Calculated properties

[r2SCAN] N_O near the interface of the SiO2-capped polar faces of Al0.25Ga0.75N, 1.2 Å into amorphous SiO2 from interface 2 (N face, (000-1), of Al0.25Ga0.75N), site bonded to 2 Si (remark: one site in one model; shallow levels aren't counted; includes a wider rearrangement of the stack): stable charge state at the VBM of Al0.25Ga0.75N = 2 e, thermodynamically stable charge state at EF = E_CBM in Al0.25Ga0.75N = -1 e